When [ReO3(C4H5O6)(H2O)] (solvent: water) (distorted octahedral, singlet, ligand bound by 1 alcohol O and 1 carboxyl O, protonated at alcohol O and carboxyl O ×2; ligand, in any protonation state: L-tartrate) is calculated with ωB97M-V/SMD//B3LYP-D4 with no outer waters, the Wiberg bond order from Re to the ligand's alcohol O is 0.53, the Wiberg bond order from Re to the ligand's carboxyl O is 0.20, the lowest Wiberg bond order from Re to oxo is 1.49, the highest Wiberg bond order from Re to oxo is 1.57 and the Wiberg bond order from Re to water is 0.21.